Simulation summary

When gaseous GeBr (name: bromogermylidyne radical) is calculated with ωB97M-V//ωB97X-D3(BJ), the Ge 4p character of the vertically ionized orbital is 85 %, the Br 4p character of the vertically ionized orbital is 11 % and the RMS radius of the orbital vacated by vertical ionization is 1.8 Å.